Simulation summary

WC run on hexagonal Hf4SnC3 [P6_3/mmc, no. 194] finished: calculated band-gap energy = 0.00 eV
BEEF-vdW run on orthorhombic RhSbS [Pmn2_1, no. 31] finished: density of electronic states g(E) within roughly 0.2 eV on either side of the Fermi level = 0.053 states/eV per atom, Hill-averaged shear modulus GH = 58.05 GPa, Hill-averaged Young's modulus = 147.5 GPa, polycrystalline Poisson's ratio ν (Hill average) = 0.271, longitudinal wave velocity of the polycrystalline aggregate = 5.084 km s⁻¹, polycrystalline transverse sound velocity = 2.852 km s⁻¹
WC run on hexagonal HfNiAl [P-62m, no. 189] finished: density of electronic states g(E) within roughly 0.2 eV on either side of the Fermi level = 0.415 states/eV per atom
PBEsol+SOC run on monoclinic MnPtSe4 [C2/m, no. 12] finished: maximum spin magnetic moment on a single atom = 3.074 Bohr magnetons, max. abs. orbital moment on a single atom = 0.027 Bohr magnetons
LDA (VWN) run on rhombohedral In3BSb4 [R-3m, no. 166], at a pressure of 6 GPa finished: density of electronic states g(E) within roughly 0.2 eV on either side of the Fermi level = 0.491 states/eV per atom
LDA run on Cs2TiClBr5 [I4mm] finished: calculated band-gap energy = 1.42 eV
vdW-DF-cx run on monoclinic C10H24N2NiO6 [C2, no. 5], at a pressure of 3 GPa finished: magnetization M = 0.05 μB/atom
LDA+SOC run on monoclinic C8H20AsLiO4 [C2/c, no. 15], at a pressure of 12 GPa finished: maximum spin magnetic moment on a single atom = 0.339 Bohr magnetons, max. abs. orbital moment on a single atom = 0.012 Bohr magnetons